At the DFT (r2SCAN) level, SmErRh2Ga4 (Amm2) (remark: 4f moments left out) shows a net magnetization of 0.00 μB/atom. At the DFT (PBE) level, the (101) surface of MgPt8Ag (Pm) shows a specific surface energy of 1.40 J/m2.